DFT results

## HfO2 [Pca21], Ti on Hf's site next to Zr on Hf's site, charge -2, spin 1, about C1 symmetry, nucleus: Ti with 7 O at 2.15 to 2.40 Å, part of the defect and with the most spin
HSE06 results
remark: not checked against measurements; the electron may be partly the host's own
CQ(⁴⁷Ti): -25.6 MHz
quadrupolar asymmetry parameter ηQ: 0.62

## rutile TiO2 [P42/mnm], Ir on Ti's site, charge +2, spin 3/2, about D2h symmetry, nucleus: Ti with 6 O at 1.93 to 2.06 Å, 3.63 Å from the atom with the most spin, mean of 4 alike
HSE06 results
remark: not checked against measurements
CQ(⁴⁷Ti): -22.6 MHz
quadrupolar asymmetry parameter ηQ: 0.86

## hafnon (HfSiO₄), complex formed by substitutional Ti on the Hf site and a Hf vacancy (Ti_Hf–V_Hf), charge -1, spin 1/2, about C1 symmetry, nucleus: Ti with 7 O at 1.81 to 2.15 Å, part of the defect, 4.0 Å from the atom with the most spin
r2SCAN on HSE06 geometries results
remark: not checked against measurements; this charge is never the stable one
CQ(⁴⁷Ti): -51.1 MHz